Computed values

* orthorhombic perovskite-structured YAlO3(100)/Ag(001) interface: r2SCAN+rVV10 with HSE06 band edges electron barrier 3.18 eV
* largely disordered LuZn in contact with Al2O3: DFT (r2SCAN) (remark: a learned potential made the glass) work function of the parted electrode 3.093 eV, unrelaxed work of separation 3.929 J/m²
* Ge covered by SiO0.44N1.04: dielectric-dependent PBE0 (remark: a learned potential made the glass; this method failed its lab check) computed insulator gap 5.788 eV
* largely disordered Al3Os in contact with Al2O3: r2SCAN with HSE06 band edges (remark: a learned potential made the glass; doubtful) hole barrier 4.614 eV
* PbTi0.25Ge0.75O3/La0.5Bi0.5AlO3 heterojunction grown on La0.5Bi0.5AlO3(001): a dielectric-dependent hybrid+SOC (remark: this method failed a lab check: barrier for electrons) electron barrier from the first layer into the second 0.735 eV
* CoSi2(111) on YOF(0001): r2SCAN+rVV10 with HSE06 band edges (remark: this method failed a lab check: a barrier's change between two metals on one substrate) electron barrier 2.67 eV, hole barrier 3.99 eV
* Pt contact on BP(001): r2SCAN with HSE06 band edges (remark: this method failed a lab check: a barrier's change between two contacts on one III–V crystal; this method failed a lab check: a barrier's change between two nitrides or other such compounds on Si or Ge) electron barrier 1.37 eV, hole barrier 0.58 eV
* PtSn2 contact on diamond(111): DFT (r2SCAN) interface energy 3.85 J/m²